DFT results

According to DFT-r2SCAN, the (010) surface of LiIrB in Fddd (ending in B over 2 Ir) has a work function of 5.20 eV.

At the DFT-r2SCAN level, a (100) slab of AlGaCo₂ in Fm3̄m (terminated by 2 Co, with GaAl beneath) shows a work function of 4.21 eV.

According to DFT-HSE06, Nb on Zr's site next to a vacancy of Zr in monoclinic ZrO2 in P21/c has a net spin moment (charge -3) of 0 μB and a net spin moment (charge -4) of 1 μB.

According to DFT-HSE06, the (001) surface of BeCdGe2P4 in I-4 (ending in half a plane of CdGe over 2 P, from the bulk band edges) has an electron affinity of 3.00 eV.

At the r2SCAN with HSE06 band edges level, an oxygen-site vacancy (VO) in Al₂BaO₄ in P6₃22 (Wyckoff position 2c at (1/3, 2/3, 0.25), chemical potential limit giving the lowest defect formation energy) (remark: further charges may be stable; The perfect crystal gains by a distortion that a defect or a carrier set off in another calculation, so it is probably unstable at 0 K, and these numbers are for the undistorted form) shows a formation energy with Fermi level at valence band top (charge +2) of -5.09 eV, a formation energy with Fermi level at valence band top (charge +1) of -2.39 eV and a formation energy with Fermi level at valence band top (charge 0) of 0.85 eV.

At the DFT-r2SCAN level, a (110) slab of Ru₂MgO₆ in P4₂/mnm (terminated by 2 O, with O beneath) shows an outer atoms move out from slab middle (O) of -0.01 Å.

According to r2SCAN with HSE06 band edges, an oxygen antisite on the sulfur site (OS) in GaCuSr₂O₃S in P4/nmm has a zero phonon line (hole capture at charge -2) of 1.32 eV, a relaxation energy (hole capture at charge -2) of 0.51 eV, a mean phonon energy (hole capture at charge -2) of 37 meV, a classical barrier to nonradiative capture (hole capture at charge -2) of 0.32 eV, an emission peak if radiative (hole capture at charge -2) of 0.81 eV and an emission width at 300 K (hole capture at charge -2) of 0.41 eV.

At the r2SCAN+rVV10 level, CrPtTe₄ in P2/m shows a volume of 25.7 Å³/atom.